{"compound": "diamond cubic Si", "space_group": "Fd-3m", "system": "interstitial Re, charge -1, spin 1, about Td symmetry, nucleus: Re with 10 Si at 2.46 to 2.71 Å, part of the defect and with the most spin", "method": "HSE06", "remark": "transition-metal guests' couplings missed their lab check; sensitive to the k-mesh; the orbital term is left out, and may be large", "weakest principal component of the rhenium-187 hyperfine interaction [MHz]": -60.9, "intermediate-magnitude principal value of the ¹⁸⁷Re hyperfine tensor [MHz]": -60.9, "largest-magnitude principal value of A(¹⁸⁷Re) [MHz]": -60.9, "core-polarization part of the isotropic ¹⁸⁷Re hyperfine coupling [MHz]": -443}